First-principles data

We ran optB88-vdW//r²SCAN+rVV10 on the reaction Hf(NMe2)4 → HfC8H24N4(H)* (in which the surface's O-H bond parts, with what it took from the surface in brackets; Hf(NMe2)4 = tetrakis(dimethylamido)hafnium) at a full inhibitor layer of phenylphosphonic acid (bound by PhPO3H2 + OH* → PC6H5O3* + H* + H2O; 3.3 per nm²) on amorphous HfO2 with 6.7 OH per nm² (1.19 nm² cell) (remark: not checked against measurements; one patch of a glass that a learned potential made) and found that its TS energy relative to separated reactants is 0.02 eV, its surface reaction barrier starting from the adsorbed state is 1.31 eV and its ΔE_r for forming the adsorbed products from the non-interacting reactants is -0.83 eV. We ran transition-state theory on rev-vdW-DF2//r²SCAN+rVV10 on the reaction Hf(OiPr)4 → Hf(OiPr)3* + OiPr* (Hf(OiPr)4 = tetraisopropoxohafnium) at a full inhibitor layer of aniline (bound by aniline → C6H6N* + ½ H2; 2.7 per nm²) on bare W(110) (1.48 nm² cell, gas at 10 Pa) (remark: not checked against measurements; with estimated vibrations) and found that its log10 of the first-order rate constant for reaction of the adsorbed species, in s⁻¹, at 250 °C is -4.3.